Computed values

Task: estimate the vdW-DF2 result for cobalt on the nickel site in Ni2Si3 in P6_3/mmc (substituted fraction x = 1/12).
Answer: density of states N(E) averaged over approximately E_F ± 0.4 eV 0.288 states/eV per atom

Task: estimate the GGA-PBEsol result for a neutral iridium vacancy (site 2 of 3) in ordered IrGa0.2Al0.8 in P4/mmm (supercell size: 40 atoms).
Answer: density of states N(E) averaged over approximately E_F ± 0.4 eV 0.250 states/eV per atom

Task: estimate the MS1 result for a neutral native palladium interstitial in Ba4PdSeI2 in P2/m (supercell size: 32 atoms).
Answer: density of states N(E) averaged over approximately E_F ± 0.4 eV 0.585 states/eV per atom

Q: What does r²SCAN give for Ga substituting for Au (next to 2 Si) in Ba2Au3Si in Pmm2 (1 in 12)?
A: The density of states N(E) averaged over approximately E_F ± 0.4 eV is 0.495 states/eV per atom.

Task: estimate the vdW-DF3-opt2 result for selenium on the carbon site in V2AlC MAX phase in P6_3/mmc (substituted fraction x = 1/8).
Answer: density of states N(E) averaged over approximately E_F ± 0.4 eV 0.646 states/eV per atom

Task: estimate the AM05 result for Ir substituting for Co (site 7 of 7) in Fe5Co7 in P3m1 (14.3% Ir) (remark: doubtful).
Answer: density of states N(E) averaged over approximately E_F ± 0.4 eV 1.373 states/eV per atom, spin polarisation near the Fermi level -16.93 %, cell spin magnetic moment 15.29 Bohr magnetons and largest local spin magnetic moment μ_spin 2.391 Bohr magnetons

Task: estimate the r²SCAN-L result for silver on the rhodium site (next to 12 Rh) in Ru7Rh5 in P-6m2 (doped with 20% silver).
Answer: density of states N(E) averaged over approximately E_F ± 0.4 eV 1.042 states/eV per atom

Q: What does GFN1-xTB (tight binding) give for a neutral germanium vacancy (next to 3 Ge and 1 Si) in Ge3Si2C in P3m1 (supercell size: 24 atoms)?
A: The density of states N(E) averaged over approximately E_F ± 0.4 eV is 0.311 states/eV per atom.